HSE predicts that AgCsTe3U [Cmcm] has a theoretical band gap of 1.53 eV.